Computed values

* monoclinic zirconium dioxide, chlorine-niobium pair (Cl_O–Nb_Zr), charge +1, spin 1/2, on the O site with 3 Zr at a mean 2.09 Å, about C1 symmetry, nucleus: Zr with 7 O at 2.04 to 2.26 Å, 3.35 Å from the atom with the most spin: HSE06 (remark: not checked against measurements) CQ(⁹¹Zr) -28.1 MHz, η 0.18